DFT results

Ga on As's site near the interface of Al2O3 on As-terminated GaAs(001) (3.4 Å into the GaAs from interface 2, the lower As-terminated (001) face of GaAs against Al2O3, at a site bonded to 4 Ga) was studied in HSE06 (remark: one site in one model; this method missed its lab check), where its defect transition level (-1/-2) above E<sub>V</sub> of GaAs equals 0.82 eV, its E<sub>C</sub> − E<sub>t</sub> (-1/-2, GaAs) equals 0.43 eV, its thermodynamic transition level ε(-1/-2) relative to the valence band maximum of amorphous Al<sub>2</sub>O<sub>3</sub> equals 4.48 eV and its E<sub>C</sub> − E<sub>t</sub> (-1/-2, a-Al<sub>2</sub>O<sub>3</sub>) equals 0.96 eV.